We ran GGA-PBE on marcasite-type CuSe2(100) (t_film = 12.7 Å) and found that its density of states within about 0.2 eV of the Fermi energy is 0.520 states/eV per atom. We ran DFT-LDA on the (11-20) surface of CSi3 (R3m) (6.6 Å film) and found that its density of states within about 0.2 eV of the Fermi energy is 0.332 states/eV per atom. When rutile VO2(100) (P4_2/mnm) (t_film = 4.5 Å) is calculated with GGA-PBEsol, the density of states within about 0.2 eV of the Fermi energy is 0.399 states/eV per atom, the spin polarization ratio near the Fermi energy is 98.10 % and the maximum local spin moment is 1.001 μ_B. We ran GGA-PBE on rhombohedral HfNbC2(11-20) (R-3m) (t_film = 9.7 Å) and found that its density of states within about 0.2 eV of the Fermi energy is 0.378 states/eV per atom. When a (11-20)-cut slab of Si5C (≈7-Å-thick layer, film plane {110} in the underlying cubic frame) is calculated with PBE+D3, the density of states within about 0.2 eV of the Fermi energy is 0.194 states/eV per atom. We ran DFT-LDA on the (0001) surface of Mg (R-3m) (5.2 Å film) (remark: doubtful) and found that its density of states within about 0.2 eV of the Fermi energy is 0.568 states/eV per atom. When an ultrathin sheet of 3R-NbSe2 (R3m) (1L) is calculated with PBE+D3(BJ), the density of states within about 0.2 eV of the Fermi energy is 0.888 states/eV per atom. When cubic CoNi (Fd-3m) is calculated with rev-vdW-DF2, the density of states within about 0.2 eV of the Fermi energy is 1.073 states/eV per atom, the spin polarization ratio near the Fermi energy is -71.65 % and the maximum local spin moment is 1.583 μ_B. As measured, CoNi (Fm-3m) has an ordered moment of 1.8 μB (for Co, neutron diffraction). When InGaAsSb (R3m) is calculated with WC, the density of states within about 0.2 eV of the Fermi energy is 0.092 states/eV per atom. When VMnSi4 (C2/m) is calculated with GGA-PBEsol, the density of states within about 0.2 eV of the Fermi energy is 0.345 states/eV per atom. When L12 Pd3Fe(111) (t_film = 8.8 Å) is calculated with GGA-PBE, the density of states within about 0.2 eV of the Fermi energy is 0.816 states/eV per atom, the spin polarization ratio near the Fermi energy is -47.69 % and the maximum local spin moment is 3.312 μ_B. When trigonal CV2 (P-3m1) is calculated with GGA-PBEsol, the density of states within about 0.2 eV of the Fermi energy is 0.547 states/eV per atom and the Fermi-surface average of vF is 2.210 10⁵ m/s. We ran WC on rhombohedral In (R-3m) and found that its density of states within about 0.2 eV of the Fermi energy is 0.417 states/eV per atom and its Fermi-surface average of vF is 14.66 10⁵ m/s. We ran GGA-PBEsol on PbCdTe2 (R-3m) (remark: doubtful) and found that its density of states within about 0.2 eV of the Fermi energy is 0.127 states/eV per atom. When fcc Co(001) (t_film = 19.4 Å) is calculated with GGA-PBE, the density of states within about 0.2 eV of the Fermi energy is 1.181 states/eV per atom, the spin polarization ratio near the Fermi energy is -75.39 % and the maximum local spin moment is 1.844 μ_B. When tetragonal LaFe2P2(101) (I4/mmm) (t_film = 10.7 Å) is calculated with GGA-PBE (remark: doubtful), the density of states within about 0.2 eV of the Fermi energy is 0.945 states/eV per atom. When hexagonal ZrMoN2 (P-6m2) is calculated with revPBE, the density of states within about 0.2 eV of the Fermi energy is 0.420 states/eV per atom and the Fermi-surface average of vF is 4.516 10⁵ m/s. We ran DFT-LDA on rhombohedral BiInAsSb (R3m) and found that its density of states within about 0.2 eV of the Fermi energy is 0.576 states/eV per atom. We ran GGA-PBEsol on a (100) film of TiSi (about 10 Å thick, with Al for the outermost Si) and found that its density of states within about 0.2 eV of the Fermi energy is 0.682 states/eV per atom. We ran GGA-PBEsol on monoclinic Au4Cu(001) (C2/m) (t_film = 11.7 Å) and found that its density of states within about 0.2 eV of the Fermi energy is 0.321 states/eV per atom. When orthorhombic AuCuSn8 (C222) is calculated with r²SCAN (remark: doubtful), the density of states within about 0.2 eV of the Fermi energy is 0.423 states/eV per atom. When ZrPt2Se3Te3 (Cm) is calculated with r2SCAN+D3(BJ), the density of states within about 0.2 eV of the Fermi energy is 0.165 states/eV per atom. When tetragonal Mg2Ag(001) (I4/mmm) (t_film = 15.1 Å) is calculated with GGA-PBEsol (remark: doubtful: the k-mesh, or the interpolation on it, may be too coarse), the density of states within about 0.2 eV of the Fermi energy is 0.263 states/eV per atom. We ran GGA-PBE on orthorhombic TiW2(010) (Cmmm) (t_film = 20.2 Å) and found that its density of states within about 0.2 eV of the Fermi energy is 1.023 states/eV per atom.